Computed values

When HgCu2I2Cl2 [P2] is calculated with r²SCAN+rVV10, the electrons per atom (filled shells, Cl 3p) is 5.6 and the band centre from the valence band top (filled shells, Cl 3p) is -4.22 eV.

When Ni4SrAs3 [P4/mmm] is calculated with r²SCAN, the unscreened plasma energy of free electrons is 4.25 eV, the least unscreened plasma energy over polarisations is 1.90 eV, the lowest plasmon is 15.91 eV, the plasmonic quality −ε1/ε2 at 633 nm is 0.70, the sunlight absorbed by an opaque piece is 40 % and the daylight through a 10 nm film is 46 %.

We ran r²SCAN+SOC on WNaKS4 [P21/m] and found that its valence spin splitting is 0.00 meV, its valence spin splitting coefficient α is 0.00 eV Å, its conduction spin splitting is 0.00 meV and its conduction spin splitting coefficient α is 0.00 eV Å.

We ran r²SCAN on Sn2TaTi3C2 [P3m1] and found that its plasma frequency is 4.50 eV, its rms Fermi velocity is 5.01 ×10⁵ m/s, its resistivity times mean free path is 13.6 ×10⁻¹⁶ Ω m², its lowest plasma frequency is 2.81 eV, its highest plasma frequency is 5.14 eV and its resistivity times mean free path along best axis is 10.5 ×10⁻¹⁶ Ω m².

When InNa5Cl6 [C2/m] is calculated with HSE06, the calculated least direct gap is 4.22 eV and the calculated band gap with spin-orbit coupling is 4.20 eV.

When CoZr3Ge3 [C2/m] is calculated with r²SCAN, the states at the Fermi level per eV per atom of its element (Zr 4d) is 0.57, the states at the Fermi level per eV per atom of its element (Co 3d) is 0.80, the states at the Fermi level per eV per atom of its element (Ge 4s) is 0.009 and the states at the Fermi level per eV per atom of its element (Ge 4p) is 0.11.

When BiAg5Se4 [Immm] is calculated with r²SCAN, the electron density of states mass is 0.89 m_e, the effective density of conduction states at 300 K is 2.1e+19 per cm³, the distance to the next conduction band is 1.10 eV, the hole mass is 0.38 m_e, the hole density of states mass is 1.7 m_e and the effective density of valence states at 300 K is 5.7e+19 per cm³.

We ran HSE06 on RuRb2Br4F2 [C2/m] and found that its calculated least direct gap is 2.29 eV.

We ran r²SCAN on FrAmSe2O8 [P-1] and found that its other spins edge below the valence band top is 2.10 eV and its other spins edge above the conduction band bottom is 1.94 eV.

When the 121Sb Mössbauer parameters of Ti10Si3Sb3 [P-62m] is calculated with r²SCAN, the isomer shift against InSb (Sb) is 2.20 mm/s, the quadrupole coupling (Sb) is 5.44 mm/s, the field gradient Vzz (Sb) is 12.4 ×10²¹ V/m² and the field gradient's asymmetry (Sb) is 0.99.

When RuMnCrGe [F-43m] is calculated with r²SCAN, the energy of formation is -0.26 eV/atom.

We ran r²SCAN on Au3Li [Pm-3m] and found that its nearest neighbours (Li–Au) is 2.85 Å.

When AgVZr2 [P4/mmm] is calculated with r²SCAN, the volume is 19.6 Å³/atom.

We ran HSE06 on BaEu2I6 [P-31m] and found that its calculated band gap is 3.40 eV.

When GaInMg4 [C2/m] is calculated with r²SCAN, the electrons per atom (filled shells, In 5s) is 1.5, the band centre from the Fermi level (filled shells, In 5s) is -5.58 eV, the electrons per atom (filled shells, In 5p) is 3.2, the band centre from the Fermi level (filled shells, In 5p) is -2.85 eV, the electrons per atom (filled shells, Ga 4s) is 1.7 and the band centre from the Fermi level (filled shells, Ga 4s) is -6.03 eV.

When FeMg3O6 [R-3] is calculated with r²SCAN+U, the mean Bader basin volume (Mg) is 4.7 Å³, the mean Bader basin volume (Fe) is 6.1 Å³ and the mean Bader basin volume (O) is 13.7 Å³.